Calculated properties

Q: What does DFT-PBEsol give for ordered Ba0.5Sr0.5HfO3 [P4/mmm, #123] (under biaxial strain of +1.6% in the (110) plane)?
A: The energy relative to the unstrained cell is 5.921 meV/atom and the mean in-plane stress, positive in tension is 5.472 GPa.

Q: What does MACE-MPA-0+D3(BJ) (machine-learned potential) give for ordered Ga0.5Al0.5As0.5Sb0.5 [P3m1, #156] (under biaxial strain of +1% in the (0001) plane)?
A: The energy relative to the unstrained cell is 2.090 meV/atom and the mean in-plane stress, positive in tension is 1.290 GPa.